| Formula | Symmetry | System | Functional | Remark | ΔE_sub [eV] |
|---|---|---|---|---|---|
| In2AlPSb2 | I-4m2 | Pb_Al, 1 in 5 | HSE06 | doubtful: it includes the strain energy of another functional's geometry | 1.59 |
| Zn2WO4 | C2/c | P_O (3-fold site), 1 in 16 | HSE06 | doubtful: it includes the strain energy of another functional's geometry | 5.41 |